Computed values

compound & symmetry & case & method & remark & result \\
\hline
D019 MoRh₃ & - & T = 600 K & DFT-r2SCAN & metallic, and in good metals electrons carry most of the heat; by r2SCAN, their part is 37 W/(m K) at 300 K; the lattice part leaves out scattering by electrons, so may be too high & lattice thermal conductivity κL in the a direction 7.0 W/(m K); b-axis lattice thermal conductivity 7.0 W/(m K); κL,c 12 W/(m K) \\
rhombohedral MgMn₃O₇ & R-3, no. 148 & T = 300 K & r2SCAN+U & - & phononic part of the thermal conductivity 36 W/(m K); lattice contribution to thermal conductivity in the isotopically pure limit 36 W/(m K); κL at 100 nm grain size 15 W/(m K); thermal diffusivity α (lattice only) 13 mm²/s; heat capacity at constant volume (Cv) 2.64 MJ/(m³ K); heat-capacity-weighted anharmonic phonon linewidth as a percentage of frequency 0.61 \\
monoclinic Ga₂AlAsTe₃ & Cm, no. 8 & T = 300 K & r2SCAN+rVV10 & - & phononic part of the thermal conductivity 5.9 W/(m K); lattice contribution to thermal conductivity in the isotopically pure limit 6.0 W/(m K); κL at 100 nm grain size 3.7 W/(m K); thermal diffusivity α (lattice only) 4.3 mm²/s; heat capacity at constant volume (Cv) 1.37 MJ/(m³ K); heat-capacity-weighted anharmonic phonon linewidth as a percentage of frequency 0.80 \\
YCoC & P42/mmc & at 600 K & DFT-r2SCAN & metallic, and in good metals electrons carry most of the heat; the lattice part leaves out scattering by electrons, so may be too high & lattice thermal conductivity κL in the a direction 22 W/(m K); b-axis lattice thermal conductivity 22 W/(m K); κL,c 7.1 W/(m K) \\
GaGeTe & R-3m & at 600 K & r2SCAN+rVV10 & - & phononic part of the thermal conductivity 6.4 W/(m K); lattice contribution to thermal conductivity in the isotopically pure limit 6.5 W/(m K); κL at 100 nm grain size 3.8 W/(m K); thermal diffusivity α (lattice only) 4.3 mm²/s; heat capacity at constant volume (Cv) 1.48 MJ/(m³ K); heat-capacity-weighted anharmonic phonon linewidth as a percentage of frequency 1.3 \\
tetragonal TaAs & I4₁md, no. 109 & T = 600 K & DFT-r2SCAN & metallic, and in good metals electrons carry most of the heat; the lattice part leaves out scattering by electrons, so may be too high & lattice thermal conductivity κL in the a direction 18 W/(m K); b-axis lattice thermal conductivity 18 W/(m K); κL,c 12 W/(m K) \\
triclinic MgMnV(PO₄)₂F₂ & P-1, no. 2 & T = 600 K & r2SCAN+U & - & phononic part of the thermal conductivity 3.1 W/(m K); lattice contribution to thermal conductivity in the isotopically pure limit 3.1 W/(m K); κL at 100 nm grain size 2.8 W/(m K); thermal diffusivity α (lattice only) 1.0 mm²/s; heat capacity at constant volume (Cv) 3.09 MJ/(m³ K); heat-capacity-weighted anharmonic phonon linewidth as a percentage of frequency 4.9 \\
rhombohedral YBiNi₂O₆ & R3, no. 146 & T = 600 K & r2SCAN+U & - & lattice thermal conductivity κL in the a direction 3.9 W/(m K); b-axis lattice thermal conductivity 3.9 W/(m K); κL,c 3.9 W/(m K) \\